DFT results

Within HISS, GeSi2(110) surface (I4_1/amd, tetragonal) (9.6-Å-thick slab passivated with hydrogen) is found to have a calculated band gap of 2.21 eV. β-CsBiS2 was studied in r2SCAN meta-GGA, where its calculated band gap equals 1.94 eV. Experimentally, it has a band gap of 1.43 eV (β, CsSbS2 type). Within r2SCAN meta-GGA, a (010) film of Nb3MoRu2 (about 13 Å thick ({110} on the underlying cubic axes), with Ni for the outermost Ru) is found to have a calculated band gap of 0.00 eV. Within DFT-LDA, FeRh2Ge (I4/mmm, tetragonal) is found to have a calculated band gap of 0.00 eV.